Simulation summary

Pd6SiTe2 (P-62m) was studied in PBEsol, where its volume equals 16.7 Å³/atom. Within r2SCAN, the (100) surface plane of Ru2Nb3O10 (Pna21, orthorhombic) is found to have a surface energy of 1.38 J/m2. The (310) surface plane of LaSi2 (P4332, cubic) was studied in r2SCAN, where its work function equals 3.37 eV. Ag2In8As7Te3 (Cm, monoclinic) was studied in r2SCAN, where its energy above competing phases equals 40 meV/atom and its states at Fermi level equals 0.15 per eV per atom. Within r2SCAN, ZrTi2N (Cmmm, orthorhombic) is found to have a density of 5.51 g/cm³, an energy above competing phases of -13 meV/atom, a cohesive energy of 6.07 eV/atom and a states at Fermi level of 0.37 per eV per atom. Within r2SCAN, Na2GaTeO4F3 (Imma, orthorhombic) is found to have a density of 4.59 g/cm³, an energy above competing phases of 51 meV/atom and a cohesive energy of 4.03 eV/atom. NaFe4As2 (P42/mnm, tetragonal) was studied in r2SCAN, where its shear modulus equals 47 GPa and its Young's modulus equals 119 GPa. Within HSE06, Ca8Gd15AuO32 (C2/m, monoclinic) (remark: the magnetic order is undecided) is found to have a largest atomic moment of 6.87 μB, a magnetisation of 0.09 T and a lead of parallel spins over the best other order of -2 meV per magnetic atom. Within r2SCAN, Ru3Pt (Pmma) is found to have a magnetic moment of 0.00 μB/atom. Within HSE06, NdUO4 (I41/amd, tetragonal) (remark: 4f levels left out) is found to have a theoretical band gap of 2.61 eV. Within r2SCAN, Co3Au2HgSn2 (Fmmm, orthorhombic) is found to have a bulk modulus of 91 GPa. Within r²SCAN+rVV10, the (111) surface of AlMo3Si2ON8H3 (Cm) (remark: may be polar) is found to have a surface energy of 3.08 J/m2. Rb2Cu2ZnSeS2 (Pnma) was studied in HSE06, where its theoretical band gap equals 2.23 eV. Within HSE06, Ga2Cr(BO3)3 (C2/c, monoclinic) (remark: the magnetic order is undecided) is found to have a magnetic moment of 0.20 μB/atom. Within r2SCAN, the (-111) surface plane of KTl3Cr2V2Cl10F2 (P1, triclinic) (remark: may be polar) is found to have a surface energy of 0.41 J/m2. The (110) surface plane of AgBi2O6 (P42/mnm, tetragonal) was studied in PBEsol, where its work function equals 6.61 eV. The (001) surface of MnFe6Co4Al (P4/nmm) was studied in r2SCAN, where its adsorption energy of H by r2SCAN equals -0.45 eV, its adsorption energy of N by r2SCAN equals -1.26 eV and its adsorption energy of H less that of N by r2SCAN equals 0.81 eV. Within r2SCAN, YNiSn3 (Cmmm, orthorhombic) is found to have a volume of 23.1 Å³/atom. Zn16Sn8Si8BiP31 (P1, triclinic) was studied in r2SCAN, where its formation energy equals -0.30 eV/atom. Within r2SCAN, Y2Ta2O5N2 (I4122, tetragonal) is found to have a formation energy of -2.95 eV/atom. The (001) surface plane of Co5Au2Al6 (I4/mmm, tetragonal) (slab: large) was studied in r2SCAN, where its adsorption energy of O by r2SCAN equals 2.06 eV. Within r²SCAN+rVV10, CaSn2As2 (R-3m) is found to have a magnetic moment of 0.00 μB/atom. Within r2SCAN, GeAs (C2/m, monoclinic) is found to have a density of 4.74 g/cm³, an energy above competing phases of -11 meV/atom and a cohesive energy of 3.43 eV/atom. In experiments on it, the density is 5.37 g/cm³ (SiAs type, directly measured density). TiNi2Pt10Zn3 (P4/mmm, tetragonal) was studied in r2SCAN, where its magnetic moment equals 0.00 μB/atom. InP2O2N3 (Cm) was studied in r2SCAN, where its magnetic moment equals 0.00 μB/atom. Within r2SCAN, Hf2In2N (P63/mmc, hexagonal) is found to have a formation energy of -0.90 eV/atom. Within HSE06, TiO2 (Cmcm) is found to have a theoretical band gap of 3.89 eV. In experiments on TiO2 (anatase, I41/amd), the band gap is 3.2 eV (bulk). A neutral N vacancy in Hf11Nb5N16 (I4mm, tetragonal) (N-rich) was studied in r2SCAN, where its formation energy equals 1.07 eV. Within r2SCAN, Sc2MgN (P63/mmc, hexagonal) is found to have a magnetic moment of 0.00 μB/atom. Within the study of a defect (r²SCAN+rVV10, against HSE06's band edges), H at an interstitial site in SiI2 (P63/m, hexagonal) is found to have a defect's formation energy in mid-gap, under the growth that favours it of 1.87 eV and a formation energy of interstitial H⁺ at the valence-band top of 1.26 eV. Lu3GeSi4 (Imma) was studied in r2SCAN, where its formation energy equals -0.63 eV/atom. Within r2SCAN, PdZr2Te4 (C2/m, monoclinic) is found to have a formation energy of -0.91 eV/atom.